First-principles data

At the SG4 level, a Ta-on-Ti substitution in BiMoTi$_2$ (P4/mmm, #123) (on 1 of 16 sublattice sites) shows an electronic density of states near the Fermi level (within about 0.4 eV) of 0.764 states/eV per atom.

At the GGA-PBEsol level, Mn3Fe3PtNi (P4mm) (remark: doubtful) shows an electronic density of states near the Fermi level (within about 0.4 eV) of 1.233 states/eV per atom, an electron spin polarization in an energy window around E$_F$ of -1.31 % and a maximum spin magnetic moment on a single atom of 2.085 Bohr magnetons.

According to r2SCAN+SOC, MoW$_2$Ta$_2$S$_{10}$ (Cm, #8) has an electronic density of states near the Fermi level (within about 0.4 eV) of 0.215 states/eV per atom.

At the r2SCAN-L level, a neutral missing Hf atom in ordered Hf$_{0.5}$Zr$_{0.5}$Cr$_2$ (F$\bar{4}$3m, #216) (24-atom supercell) shows an electronic density of states near the Fermi level (within about 0.4 eV) of 1.164 states/eV per atom.

At the MS2 level, neutral Ag on the W site in AgW$_3$ (Pm$\bar{3}$m, #221) (32-atom supercell) shows an electronic density of states near the Fermi level (within about 0.4 eV) of 0.595 states/eV per atom.

At the r²SCAN level, Y$_4$SiSe$_3$ (I4/mmm, #139) shows an electronic density of states near the Fermi level (within about 0.4 eV) of 0.328 states/eV per atom.

At the HSE level, a W-on-Nb substitution in 2H-niobium(IV) selenide (on 1 of 8 sublattice sites) shows an electronic density of states near the Fermi level (within about 0.4 eV) of 0.479 states/eV per atom.

According to HSE03, Zn$_{11}$Yb (I4$_1$/amd, #141) has an electronic density of states near the Fermi level (within about 0.4 eV) of 0.172 states/eV per atom.

According to GGA-PBEsol, an Au-on-Nb substitution in Heusler AlRu$_2$Nb (on 1 of 8 sublattice sites) has an electronic density of states near the Fermi level (within about 0.4 eV) of 0.290 states/eV per atom.

According to r²SCAN, orthorhombic tungsten monophosphide has an electronic density of states near the Fermi level (within about 0.4 eV) of 0.425 states/eV per atom.

According to GGA-PBEsol, a Ga-on-Pd substitution in CsCl-type AlPd (on 1 of 16 sublattice sites) has an electronic density of states near the Fermi level (within about 0.4 eV) of 0.303 states/eV per atom.

According to r²SCAN, InRhZr (Amm2, #38) has an electronic density of states near the Fermi level (within about 0.4 eV) of 0.699 states/eV per atom.

According to SOGGA, IrCo5Ni (Cm) has an electronic density of states near the Fermi level (within about 0.4 eV) of 1.239 states/eV per atom, an electron spin polarization in an energy window around E$_F$ of -48.43 % and a maximum spin magnetic moment on a single atom of 1.683 Bohr magnetons.

At the r2SCAN+rVV10 level, a neutral S vacancy in Sc2TeS (P63/mmc) (32-atom cell) shows an electronic density of states near the Fermi level (within about 0.4 eV) of 0.500 states/eV per atom.

According to r²SCAN, Fe8Pt (I4/mmm) has an electronic density of states near the Fermi level (within about 0.4 eV) of 0.543 states/eV per atom, an electron spin polarization in an energy window around E$_F$ of -54.46 % and a maximum spin magnetic moment on a single atom of 2.917 Bohr magnetons.

At the BLYP level, AlSr$_3$O (Pm$\bar{3}$m, #221) shows an electronic density of states near the Fermi level (within about 0.4 eV) of 0.712 states/eV per atom.

At the N12 level, neutral Au on the Zn site in ZnAu$_2$Ni (P4/mmm, #123) (32-atom supercell) shows an electronic density of states near the Fermi level (within about 0.4 eV) of 0.450 states/eV per atom.

According to r²SCAN, a neutral missing Hf atom (site 1 of 2) in Hf$_4$BaS$_8$ (R$\bar{3}$m, #166) (26-atom supercell) (remark: doubtful) has an electronic density of states near the Fermi level (within about 0.4 eV) of 0.364 states/eV per atom.

According to mBEEF, an As-on-N substitution (next to 6 Ta) in MoTa$_2$N$_3$ (P$\bar{6}$m2, #187) (on 1 of 12 sublattice sites) has an electronic density of states near the Fermi level (within about 0.4 eV) of 0.321 states/eV per atom.

According to r²SCAN, a neutral Cu-on-In antisite (12-fold site) in YCuIn5 (P4/mmm) (28-atom cell) has an electronic density of states near the Fermi level (within about 0.4 eV) of 0.405 states/eV per atom.

At the DFT-LDA level, Fe$_2$LiNaP$_2$ (P4mm, #99) shows an electronic density of states near the Fermi level (within about 0.4 eV) of 0.523 states/eV per atom.

According to GGA-PBEsol, a neutral missing N atom (site 1 of 3) in Ga$_6$N$_3$P$_2$As (Pm, #6) (24-atom supercell) has an electronic density of states near the Fermi level (within about 0.4 eV) of 0.136 states/eV per atom.

According to GGA-PBEsol, an Au-on-Ti substitution (site 2 of 2) in D024 Pd$_3$Ti (P6$_3$/mmc, #194) (on 1 of 12 sublattice sites) has an electronic density of states near the Fermi level (within about 0.4 eV) of 0.441 states/eV per atom.

At the r²SCAN level, an Ag-on-Pt substitution in Sn$_3$Pt$_2$ (P6$_3$/mmc, #194) (with 8.33% silver) shows an electronic density of states near the Fermi level (within about 0.4 eV) of 0.297 states/eV per atom.